r2SCAN + spin-orbit coupling predicts that MnP-type PdGe (Pnma) (r2SCAN structure, axes b < a < c) has an average Fermi velocity of 8.14 ×10⁵ m/s.

RPBE//r2SCAN+rVV10 predicts that the etch step *CoBr + *Br → CoBr2(g) (the Co is an adatom, and takes Br from the terrace) on Br-covered Co(0001) (1.2 Br atoms per nm² on the terrace) (in-plane supercell area: 0.84 nm2) (remark: not checked against measurements; a higher saddle may lie on the way; the open-shell product is less sure; the saddle may be that of another motion) has an effective barrier including desorption, defined as the largest rise from any state to a later state of 2.00 eV.